First-principles data

[r2SCAN meta-GGA] Au₈In₂Al₃ (#65): electrons per atom (filled shells, Au 5d) = 9.6, band centre from the Fermi level (filled shells, Au 5d) = -5.14 eV, electrons per atom (filled shells, In 5s) = 1.4, band centre from the Fermi level (filled shells, In 5s) = -5.80 eV, electrons per atom (filled shells, In 5p) = 2.3, band centre from the Fermi level (filled shells, In 5p) = -3.42 eV
[r2SCAN meta-GGA] La₂Au₄Al₃ (#64): electrons per atom (filled shells, Al 3p) = 2.3, band centre from the Fermi level (filled shells, Al 3p) = -3.26 eV
[r2SCAN+U] BaDyFe4O7 (P21): electrons per atom (filled shells, O 2p) = 5.2, band centre from the valence band top (filled shells, O 2p) = -3.90 eV
[r2SCAN meta-GGA] Sc₂Pd₄GaAl (#164): electrons per atom (filled shells, Sc 3d) = 1.7, band centre from the Fermi level (filled shells, Sc 3d) = -2.24 eV, electrons per atom (filled shells, Pd 4d) = 9.3, band centre from the Fermi level (filled shells, Pd 4d) = -3.58 eV, electrons per atom (filled shells, Ga 4s) = 1.3, band centre from the Fermi level (filled shells, Ga 4s) = -6.72 eV
[r2SCAN+rVV10] C₁₀H₁₂N₈S₂Zn (#15): electrons per atom (filled shells, Zn 3d) = 9.9, band centre from the valence band top (filled shells, Zn 3d) = -5.12 eV, electrons per atom (filled shells, C 2p) = 2.6, band centre from the valence band top (filled shells, C 2p) = -5.03 eV, electrons per atom (filled shells, N 2p) = 3.5, band centre from the valence band top (filled shells, N 2p) = -4.48 eV
[r2SCAN meta-GGA] AgZn₂In₂ (#127): electrons per atom (filled shells, In 5p) = 2.4, band centre from the Fermi level (filled shells, In 5p) = -3.57 eV
[r2SCAN+rVV10] CsTlZnCl₄ (#11): electrons per atom (filled shells, Cs 5p) = 6.0, band centre from the valence band top (filled shells, Cs 5p) = -6.51 eV, electrons per atom (filled shells, Tl 6s) = 2.0, band centre from the valence band top (filled shells, Tl 6s) = -2.92 eV, electrons per atom (filled shells, Tl 6p) = 0.8, electrons per atom (filled shells, Zn 3d) = 10
[r2SCAN+U] Be3Mn4Si3O12S (P-43n): electrons per atom (filled shells, S 3p) = 5.2, band centre from the valence band top (filled shells, S 3p) = -1.81 eV
[r2SCAN+rVV10] AgTe₂ (#58): electrons per atom (filled shells, Ag 4d) = 9.8, band centre from the Fermi level (filled shells, Ag 4d) = -4.60 eV, electrons per atom (filled shells, Te 5s) = 1.9, band centre from the Fermi level (filled shells, Te 5s) = -11.52 eV, electrons per atom (filled shells, Te 5p) = 4.3, band centre from the Fermi level (filled shells, Te 5p) = -3.09 eV
[r2SCAN+rVV10] Bi₂ZnTiO₆ (#99): electrons per atom (filled shells, Ti 3d) = 2.0, band centre from the valence band top (filled shells, Ti 3d) = -4.67 eV, electrons per atom (filled shells, O 2p) = 5.0, band centre from the valence band top (filled shells, O 2p) = -3.71 eV
[r2SCAN meta-GGA] CuAu₆Zn (#123): electrons per atom (filled shells, Cu 3d) = 9.8, band centre from the Fermi level (filled shells, Cu 3d) = -2.32 eV, electrons per atom (filled shells, Au 5d) = 9.8, band centre from the Fermi level (filled shells, Au 5d) = -4.76 eV, electrons per atom (filled shells, Zn 3d) = 10, band centre from the Fermi level (filled shells, Zn 3d) = -7.88 eV
[r2SCAN+rVV10] C₂₈H₂₆N₄S₄ (#2): electrons per atom (filled shells, C 2p) = 2.8, band centre from the valence band top (filled shells, C 2p) = -4.88 eV, electrons per atom (filled shells, H 1s) = 0.7, band centre from the valence band top (filled shells, H 1s) = -4.46 eV, electrons per atom (filled shells, N 2p) = 3.5, band centre from the valence band top (filled shells, N 2p) = -3.89 eV
[r2SCAN meta-GGA] BaLaIn₄ (#216): electrons per atom (filled shells, In 5s) = 1.2, band centre from the Fermi level (filled shells, In 5s) = -5.38 eV, electrons per atom (filled shells, In 5p) = 2.2, band centre from the Fermi level (filled shells, In 5p) = -2.63 eV
[r2SCAN+U] CrZrNbO6 (P42nm): electrons per atom (filled shells, Cr 3d) = 4.0, band centre from the valence band top (filled shells, Cr 3d) = -2.06 eV, electrons per atom (filled shells, Zr 4d) = 1.7, band centre from the valence band top (filled shells, Zr 4d) = -3.96 eV, electrons per atom (filled shells, Nb 4d) = 2.5, band centre from the valence band top (filled shells, Nb 4d) = -4.45 eV
[r2SCAN meta-GGA] V₅W₅Si₆ (#38): electrons per atom (filled shells, V 3d) = 4.1, band centre from the Fermi level (filled shells, V 3d) = -2.27 eV, electrons per atom (filled shells, W 5d) = 5.1, band centre from the Fermi level (filled shells, W 5d) = -2.93 eV, electrons per atom (filled shells, Si 3p) = 2.9, band centre from the Fermi level (filled shells, Si 3p) = -4.42 eV
[r2SCAN meta-GGA] Sc₂Hf₅Zr₄ (#12): electrons per atom (filled shells, Sc 3d) = 1.8, band centre from the Fermi level (filled shells, Sc 3d) = -1.20 eV, electrons per atom (filled shells, Hf 5d) = 3.1, band centre from the Fermi level (filled shells, Hf 5d) = -1.41 eV, electrons per atom (filled shells, Zr 4d) = 3.2, band centre from the Fermi level (filled shells, Zr 4d) = -1.36 eV
[r2SCAN meta-GGA] BaHgO2 (P6322): electrons per atom (filled shells, Ba 5p) = 5.9, band centre from the valence band top (filled shells, Ba 5p) = -10.72 eV, electrons per atom (filled shells, Hg 5d) = 9.6, band centre from the valence band top (filled shells, Hg 5d) = -6.02 eV, electrons per atom (filled shells, O 2p) = 5.3, band centre from the valence band top (filled shells, O 2p) = -1.39 eV
[r2SCAN meta-GGA] BaPd₆Ge₄ (#187): electrons per atom (filled shells, Ba 5p) = 5.9, band centre from the Fermi level (filled shells, Ba 5p) = -13.36 eV, electrons per atom (filled shells, Pd 4d) = 9.3, band centre from the Fermi level (filled shells, Pd 4d) = -3.50 eV, electrons per atom (filled shells, Ge 4s) = 1.5, band centre from the Fermi level (filled shells, Ge 4s) = -8.97 eV
[r2SCAN+rVV10] C₂₂H₂₄Cl₄Cu₂N₆S₂ (#2): electrons per atom (filled shells, N 2p) = 3.5, band centre from the valence band top (filled shells, N 2p) = -4.62 eV, electrons per atom (filled shells, H 1s) = 0.6, band centre from the valence band top (filled shells, H 1s) = -6.08 eV, electrons per atom (filled shells, Cu 3d) = 9.3, band centre from the valence band top (filled shells, Cu 3d) = -2.29 eV
[r2SCAN+rVV10] C5H5N5O2 (P-1): electrons per atom (filled shells, N 2p) = 2.8, band centre from the valence band top (filled shells, N 2p) = -6.20 eV
[r2SCAN meta-GGA] VCrFe₁₄ (#65): electrons per atom (filled shells, V 3d) = 3.9, band centre from the Fermi level (filled shells, V 3d) = -2.58 eV, electrons per atom (filled shells, Cr 3d) = 5.0, band centre from the Fermi level (filled shells, Cr 3d) = -3.16 eV, electrons per atom (filled shells, Fe 3d) = 6.8, band centre from the Fermi level (filled shells, Fe 3d) = -2.50 eV
[r2SCAN meta-GGA] Sc₄Si₃ (#220): electrons per atom (filled shells, Sc 3d) = 1.8, band centre from the Fermi level (filled shells, Sc 3d) = -2.03 eV, electrons per atom (filled shells, Si 3p) = 3.4, band centre from the Fermi level (filled shells, Si 3p) = -2.30 eV
[r2SCAN meta-GGA] Ti₃Ru₄Al (#166): electrons per atom (filled shells, Ti 3d) = 2.7, band centre from the Fermi level (filled shells, Ti 3d) = -2.27 eV, electrons per atom (filled shells, Ru 4d) = 7.4, band centre from the Fermi level (filled shells, Ru 4d) = -2.40 eV, electrons per atom (filled shells, Al 3p) = 2.2, band centre from the Fermi level (filled shells, Al 3p) = -3.29 eV
[r2SCAN meta-GGA] Li₄GaAl₃O₈ (#166): electrons per atom (filled shells, O 2p) = 5.2, band centre from the valence band top (filled shells, O 2p) = -2.16 eV